DFT results

LC-ωPBE-D3(BJ)/SMD//B3LYP-D4 with no outer waters run on solution equilibrium [Al(H2O)6]^3+ + C3H6NO3^- <=> [Al(C3H6NO3)(H2O)4]^2+ + 2 H2O with water as the solvent, ligand, in any protonation state: L-serinate (remark: the same calculation in ωB97M-V/SMD missed its lab check; the method's mean absolute error on like measurements is 8.8 log units) finished: binding constant expressed as log10 K at 25 °C = 21.1
scalar-relativistic CCSD(T) run on an isolated pair of neutral F and Ne atoms, lowest electronic state found, head-on collision, by centre-of-mass energy (remark: not checked against measurements) finished: distance of closest approach at 1 eV = 1.686 Å, distance of closest approach at 3 eV = 1.452 Å, distance of closest approach at 10 eV = 1.195 Å, distance of closest approach at 30 eV = 0.901 Å, distance of closest approach at 100 eV = 0.645 Å, distance of closest approach at 300 eV = 0.4661 Å
LDA on r2SCAN+rVV10 geometries run on free-standing (0001) film of 6 cation layers cut from layered hexagonal (P63/mmc) AlN, indexed with a = 3.3 Å, b = 3.3 Å, c = 4.1 Å, no adsorbates (remark: not checked against measurements) finished: specific surface energy (mean of both faces) = 1.11 J/m², E − E_bulk(wurtzite, P63mc) = 394.9 meV per cation, energy of the crystal that it was cut from relative to the bulk wurtzite (P63mc) phase = 177.8 meV per cation, absolute difference in E_vac between the top and bottom surfaces = 0.00 eV
DD-PBE0 on HSE06 geometries run on IGZO (InGaZnO4) in P2/m, Zn_Ga–Zn_Ga center, Ga and Zn ordered in rows, charge -1, spin 1/2, about Cs symmetry, nucleus: O with 3 Zn at 2.00 to 2.04 Å, with the most spin finished: ¹⁷O Fermi contact term = -52.8 MHz, anisotropic part b of the ¹⁷O hyperfine interaction (A∥ = a_iso + 2b) = -123 MHz, ¹⁷O quadrupole coupling constant = -13.4 MHz, Voronoi spin population of the atom = 0.816 electrons
r2SCAN+rVV10//rev-vdW-DF2 run on CN on CsCl-type RuSi(110) terminated by both Ru and Si (remark: the same calculation in rev-vdW-DF2 missed its lab check) finished: formation energy E_f with respect to gaseous CH4, NH3 and H2 = 2.94 eV
ωB97M-V//ωB97X-D3(BJ) run on gaseous 1,3-C4H6, name: 1,3-butadiene finished: vertical ionization energy = 8.98 eV, IE_ad = 8.76 eV
transition-state theory with Eckart tunneling on PBE0-D3(BJ)//ωB97X-D3(BJ) run on gas-phase ligand-exchange reaction ScBr3 + SiH2Cl2 → ScBr2Cl + SiH2BrCl (remark: not checked against measurements) finished: log10 rate constant (cm3 molecule-1 s-1, 100 °C, high-P limit) = -15.8, log10 rate constant (cm3 molecule-1 s-1, 200 °C, high-P limit) = -15.5, log10 rate constant (cm3 molecule-1 s-1, 300 °C, high-P limit) = -15.4, log10 rate constant (cm3 molecule-1 s-1, 400 °C, high-P limit) = -15.2
rev-vdW-DF2//r2SCAN+rVV10 run on hydroxylated monoclinic HfO2(001) with 7.6 μ-OH per nm², after adsorbing 5.7 HF/nm², surface unit cell of 1.05 nm² (remark: a rebuilt layer, which a real surface needn't reach) finished: vacuum level offset between the modified and unmodified surfaces (modified minus unmodified), referenced to the bulk-like region of the slab = -0.29 eV
r2SCAN run on non-crystalline In–Ga–Zn oxide with [In]:[Ga]:[Zn] = 4:2:3, In atom (bonded to 5 O at 2.03 to 2.22 Å), non-defective cell, melt-quench realization 5 (remark: such values missed their lab check, which had only other elements; a learned potential made the glass) finished: ¹¹⁵In quadrupolar coupling constant C_Q = 302 MHz, EFG tensor asymmetry = 0.81
r2SCAN with semicore states run on non-crystalline In–Ga–Zn oxide with [In]:[Ga]:[Zn] = 10:1:1, O atom (bonded to 3 In at 2.10 to 2.12 Å), non-defective cell, melt-quench realization 4 (remark: such values missed their lab check; a learned potential made the glass) finished: C_Q (e²qQ/h) of ¹⁷O = 4.85 MHz
scalar-relativistic MP2 run on isolated system of one neutral carbon atom and one neutral argon atom, lowest-energy state found, with respect to the isolated atoms (remark: not checked against measurements) finished: interaction energy ΔE_int at 0.8 Å = 74.56 eV, interaction energy ΔE_int at 0.9 Å = 44.53 eV, interaction energy ΔE_int at 1 Å = 26.74 eV, interaction energy ΔE_int at 1.1 Å = 16.30 eV, interaction energy ΔE_int at 1.2 Å = 10.17 eV, interaction energy ΔE_int at 1.3 Å = 6.527 eV
r2SCAN+rVV10 run on Ti_4 on clean GaN(10-10), most stable isomer not lying flat on the surface finished: shortest Ti-Ti bond length in the cluster = 2.50 Å, closest contact with a surface N atom = 2.02 Å, total Bader charge of the cluster = 2.40 e, cluster net spin magnetic moment from Hirshfeld analysis = 3.4 Bohr magnetons, cluster adhesion energy referenced to the unrelaxed gas-phase cluster in its supported shape (positive means bound) = 8.46 eV
harmonic transition-state theory on optB88-vdW//rev-vdW-DF2 run on the reaction Ir(CH2CHCHCH2)(Cp)* + O* → Ir(CH2CHCHCH2)* + cyclo[CH(O)CHCHCHCH]* on Ir(111) (remark: the same calculation in rev-vdW-DF2 missed its lab check on barriers; the path may rise further; only an estimate, as no saddle converged) finished: common logarithm of the rate constant of the forward reaction in s⁻¹ per site, at 200 °C and unit coverages = 2.5, common logarithm of the rate constant of the forward reaction in s⁻¹ per site, at 300 °C and unit coverages = 4.3, common logarithm of the rate constant of the forward reaction in s⁻¹ per site, at 400 °C and unit coverages = 5.6, log10 of the backward rate constant in site⁻¹ s⁻¹ at 300 °C and unit coverages = -16.6
r2SCAN run on ordered Ga0.125Al0.875N in Cm, Ta_i, alloy with ordered site occupancies (remark: the spin is unsure; a lower state may be missing; the guest may have taken a host atom's site) finished: no. of unpaired electrons for defect charge +4 = 1, local magnetic moment on the Ta atom in charge state +4, within its PAW sphere = 0.38 Bohr magnetons
PBEsol run on Sb substituting for Si at the (103)[010] symmetric tilt grain boundary in C11b WSi2, one solute atom per 1.00 nm² (remark: not checked against measurements) finished: change in Griffith work of interfacial separation per solute atom (Rice-Wang, negative if embrittling), solute at the energetically preferred site on either fracture surface = -2.29 eV
r2SCAN run on diamond cubic silicon in Fd-3m, Zn_Si–N_Si center, global-minimum configuration found for each charge state finished: lowest principal elastic dipole moment at charge 0 (positive sign: defect expands the lattice) = -19.4 eV, intermediate eigenvalue of the elastic dipole tensor in charge state 0 (positive for lattice expansion) = -12.5 eV, elastic dipole tensor, max. principal value (q = 0, > 0 for expansion) = -7.5 eV
RPBE run on Cu substituting for Al at the metastable form of the Σ5 (310)[001] symmetric tilt grain boundary in θ-CuAl2, one antisite atom per 0.91 nm² (remark: not checked against measurements) finished: E_seg(free surface) − E_seg(interface) per antisite atom in the Rice-Wang model, with E_seg negative if bound and the most stable site on either fracture surface = 0.21 eV
LDA run on ZrO2 in the polar orthorhombic Pca2_1 structure with Mo replacing 6.25% of the cations and 3.12% of the cation sites left empty for charge compensation, no applied stress, one SQS realization with cell contents Zr29Mo2O64 (remark: not checked against measurements) finished: K_VRH = 198 GPa, VRH shear modulus = 100 GPa
HSE06 run on W-for-In substitution with H introduced near the bixbyite In2O3(001)/amorphous Al2O3 heterointerface, in the bixbyite In2O3 region, d = 6.6 Å from interface 1 (remark: one site in one model; the passivant doesn't stay bonded at the defect; not checked against measurements) finished: binding energy (positive if bound) relative to interstitial H 7.3 Å into the bixbyite In2O3 (Fermi level at the CBM of bixbyite In2O3) = -0.19 eV
r2SCAN+rVV10 run on uncovered (111) face of rhodium, C atom (bonded to H and 2 C, and to Rh of the surface; C-C 1.47 to 1.50 Å, C-surface Rh 2.09 Å) of intact adsorbed Ru(EtCp)2, adsorbed at a surface density of 1.01 × 10¹⁴ per cm² (remark: partly dissociated, with a bond stretched by over 18%) finished: bond length d(C-H) = 1.09 Å, perpendicular height above the outermost heavy atom of the adsorbate-free substrate = 2.1 Å
rev-vdW-DF2 on r2SCAN+rVV10 geometries run on non-crystalline SiC hydrogenated to 42 at.% H (cell formula Si40C44H60), reaction Si-CH3 + NH3 → Si-NH2 + CH4 of one molecule with one Si-CH3 bond, at one typical 1.89 Å bond of the attacked SiC4 unit, leaving-group C attached to 3 H and 1 Si, its other bonds at 104°, 109° and 122° to this one (remark: not checked against measurements; the glass is a bond-switching model) finished: relative energy ΔE of the reactant complex (free gas + empty glass = 0) = -0.30 eV
r2SCAN run on non-crystalline In–Ga–Zn oxide with [In]:[Ga]:[Zn] = 1:1:4, O atom (bonded to 1 In, 1 Ga and 1 Zn; 2.94 Å from the defect) at an O vacancy holding one H (charge +1; as H on metal; the missing O was bonded to 1 Ga and 2 Zn; nearest metals Zn at 1.9 Å, Ga at 1.9 Å, Zn at 2.3 Å, Zn at 3.5 Å and In at 3.6 Å) (remark: not checked against measurements; a learned potential made the glass; without the cell's charged background, about 0.2 eV higher per unit of positive charge; with the core hole its sign may differ) finished: initial-state ΔBE(O 1s) vs. the O mean in the defect-free film = -0.20 eV, initial-state ΔBE(O 1s) vs. the same atom without the defect = 0.18 eV
PBEsol ΔSCF on r2SCAN+rVV10 geometries run on uncovered (0001) face of ruthenium, C atom (in C3H9Si; bonded to 3 H and Si) of reacted SiHMe3 (split into C3H9Si (on Ru) and H (on Ru)), adsorbed at a surface density of 0.99 × 10¹⁴ per cm² (remark: not checked against measurements; other products may be lower) finished: core-level C 1s binding-energy shift (relative to C bonded to 3 H and Si in gaseous SiHMe3, after adding the adsorbate-free surface's work function) = -1.21 eV
RPBE ΔSCF on r2SCAN+rVV10 geometries run on uncovered (111) face of copper, surface Cu atom (bonded to 9 Cu, and to N of the adsorbate; level with the adsorbate-free surface's top heavy atom; one of 3 alike) beside reacted NF3 (split into FN (on Cu) and 2 × F (on Cu)), adsorbed at a surface density of 1.14 × 10¹⁴ per cm² (remark: its lab check passed, but had no case like this; other products may be lower) finished: Fermi-referenced Cu 2p3/2 XPS binding energy calibrated to a single measured peak = 932.72 eV, E_B(Cu 2p3/2) − E_B(substrate Cu 2p3/2) = -0.09 eV